First-principles data

PET-OMat-S (machine-learned potential) predicts that rhombohedral LiNb₂AgO₆ in R32 ([0001] axis strained by +2%, remaining dimensions unchanged) has a strain energy of 3.387 meV atom⁻¹ and a σ_uniaxial (tensile > 0) of 4.573 GPa.

DFT (PBE) gives rhombohedral In₂CTe in R3m (+2% biaxial (0001) strain at constant perpendicular cell length) a strain energy of 7.507 meV atom⁻¹ and an average in-plane normal stress (+ tensile, − compressive) of 2.299 GPa.

PET-OMat-S+D3(BJ) (machine-learned potential) predicts that rhombohedral Cd₄SSeTe₂ in R3m (biaxially strained by +4.5% in the (0001) plane) has a strain energy of 27.26 meV atom⁻¹ and an average in-plane normal stress (+ tensile, − compressive) of 3.023 GPa.

DFT (PBEsol) gives monoclinic Li₄Cl₃Br in C2/m (biaxially strained by +1.5% in the (001) plane) a strain energy of 1.415 meV atom⁻¹ and an average in-plane normal stress (+ tensile, − compressive) of 0.948 GPa.

DFT (PBEsol) gives ZrSnO4 in Cmmm (-3% biaxial strain in the (010) plane, other dimensions held) a strain energy of 45.08 meV atom⁻¹.

DFT (PBEsol) predicts that monoclinic InGaPSb in Cm (uniaxial strain ε = -1.6% along [001]) has a strain energy of 1.242 meV atom⁻¹ and a σ_uniaxial (tensile > 0) of -0.888 GPa.

DFT (PBE) gives tetragonal Be₃MgO₄ in I4̄2m (biaxially strained by -1% in the (100) plane) a strain energy of 1.485 meV atom⁻¹ and an average in-plane normal stress (+ tensile, − compressive) of -2.744 GPa.

PET-MAD-S 1.6 (machine-learned potential) predicts that monoclinic IrTe₂ in C2/m (+2% biaxial (001) strain at constant perpendicular cell length) has a strain energy of 13.30 meV atom⁻¹ and an average in-plane normal stress (+ tensile, − compressive) of 4.180 GPa.

MEAM (force field) gives monoclinic MnFe₂Ni₃ in P2/m (-2.25% biaxial (001) strain at constant perpendicular cell length) a strain energy of 15.88 meV atom⁻¹ and an average in-plane normal stress (+ tensile, − compressive) of -10.41 GPa.

SevenNet-0 (machine-learned potential) gives rhombohedral InFeO₃ in R32 (uniaxial strain ε = +1.5% along [0001]) a strain energy of 1.221 meV atom⁻¹ and a σ_uniaxial (tensile > 0) of 2.213 GPa.

rev-vdW-DF2 gives monoclinic SnGe₃Se₃Te in Pm (shear strain of +1.8% between the [100] and [010] directions) a strain energy of 1.072 meV atom⁻¹ and a tangential stress of 0.736 GPa.

PET-OMAD-S (machine-learned potential) gives monoclinic Zr₂TaNbSi₄ in P2/m (biaxially strained by +1% in the (100) plane) a strain energy of 1.066 meV atom⁻¹ and an average in-plane normal stress (+ tensile, − compressive) of 0.938 GPa.

PET-OMAD-S (machine-learned potential) gives monoclinic WMo₃N₄ in P2/m (biaxially strained by +2.4% in the (010) plane) a strain energy of 23.24 meV atom⁻¹ and an average in-plane normal stress (+ tensile, − compressive) of 15.78 GPa.

GFN1-xTB (tight binding) predicts that SnSi7 in Cm (+1.5% uniaxial strain along [100]) has a strain energy of 1.648 meV atom⁻¹ and a σ_uniaxial (tensile > 0) of 1.535 GPa.

MACE-MPA-0 (machine-learned potential) gives LiNbO3-type MnTiO₃ (+3% biaxial (0001) strain at constant perpendicular cell length) a strain energy of 23.99 meV atom⁻¹ and an average in-plane normal stress (+ tensile, − compressive) of 10.44 GPa.

PBE+D3(BJ) predicts that monoclinic InGa₃As₄ in Cm (+1.6% biaxial (100) strain at constant perpendicular cell length) has a strain energy of 5.856 meV atom⁻¹ and an average in-plane normal stress (+ tensile, − compressive) of 2.264 GPa.

GFN1-xTB (tight binding) predicts that tetragonal GeSi₅N₈ in I4̄ (biaxially strained by +0.8% in the (001) plane) has a strain energy of 1.252 meV atom⁻¹ and an average in-plane normal stress (+ tensile, − compressive) of 2.356 GPa.

PBE+D3(BJ) predicts that Zn2NCl in P3m1 (+1% biaxial strain in the (0001) plane) has a strain energy of 1.862 meV atom⁻¹ and an average in-plane normal stress (+ tensile, − compressive) of 1.847 GPa.

PET-OMat-S (machine-learned potential) gives hexagonal IrCo in P6₃/mmc (biaxially strained by +3.6% in the (0001) plane) (remark: not the ground state) a strain energy of 49.57 meV atom⁻¹ and an average in-plane normal stress (+ tensile, − compressive) of 16.04 GPa.

PET-OMat-S (machine-learned potential) predicts that HfTi2N2O in I4mm (-3% biaxial strain in the (001) plane) has a strain energy of 37.48 meV atom⁻¹ and an average in-plane normal stress (+ tensile, − compressive) of -20.38 GPa.

DFT (PBE) gives PbSiGe2 in R3m (-2% biaxial strain in the (11-20) plane) a strain energy of 6.991 meV atom⁻¹ and an average in-plane normal stress (+ tensile, − compressive) of -2.037 GPa.

PET-OMat-S (machine-learned potential) gives monoclinic WMo₆CrN₈ in Pm (biaxially strained by -1% in the (001) plane) a strain energy of 4.283 meV atom⁻¹ and an average in-plane normal stress (+ tensile, − compressive) of -7.064 GPa.

DFT (PBE) predicts that orthorhombic NaLaTi₂O₆ in Amm2 (shear strain of +3.6% between the [010] and [001] directions) has a strain energy of 2.157 meV atom⁻¹.

SevenNet-0+D3(BJ) (machine-learned potential) predicts that orthorhombic Bi₄O₄Cl₃Br in Amm2 (+3% biaxial (001) strain at constant perpendicular cell length) has a strain energy of 17.77 meV atom⁻¹ and an average in-plane normal stress (+ tensile, − compressive) of 4.628 GPa.

r2SCAN meta-GGA predicts that CdSnO3 in R32 (-3% biaxial strain in the (0001) plane) has a strain energy of 22.94 meV atom⁻¹ and an average in-plane normal stress (+ tensile, − compressive) of -9.604 GPa.

MACE-MPA-0 (machine-learned potential) gives orthorhombic BaPbZr₂O₆ in Pmm2 (biaxially strained by -1.5% in the (100) plane) a strain energy of 6.207 meV atom⁻¹ and an average in-plane normal stress (+ tensile, − compressive) of -4.524 GPa.

PET-OMat-S+D3(BJ) (machine-learned potential) gives orthorhombic Ta₂O₅ in Cmmm (uniaxial strain ε = -1.6% along [001]) a strain energy of 8.112 meV atom⁻¹ and a σ_uniaxial (tensile > 0) of -11.78 GPa.

PET-OMat-S (machine-learned potential) gives cubic ZnSe (biaxially strained by +1% in the (111) plane) a strain energy of 1.750 meV atom⁻¹ and an average in-plane normal stress (+ tensile, − compressive) of 1.163 GPa.

PET-OMat-S (machine-learned potential) gives monoclinic PdCu₄Al₄Sn in Cm (+1.5% biaxial (001) strain at constant perpendicular cell length) a strain energy of 5.096 meV atom⁻¹ and an average in-plane normal stress (+ tensile, − compressive) of 3.427 GPa.

PET-OMat-S (machine-learned potential) gives Co3Pt2Si10 in I4/mmm (-1.5% biaxial strain in the (100) plane) a strain energy of 5.087 meV atom⁻¹ and an average in-plane normal stress (+ tensile, − compressive) of -3.921 GPa.

PET-OMAD-S (machine-learned potential) gives monoclinic PdPt₂NiSi₄ in Pm (shear strain of +1.5% between the [001] and [100] directions) a strain energy of 1.026 meV atom⁻¹ and a tangential stress of 1.535 GPa.

PET-OMAD-S (machine-learned potential) gives tetragonal Pd₄Se in P4̄2₁c (biaxially strained by +1% in the (001) plane) a strain energy of 1.549 meV atom⁻¹ and an average in-plane normal stress (+ tensile, − compressive) of 1.623 GPa.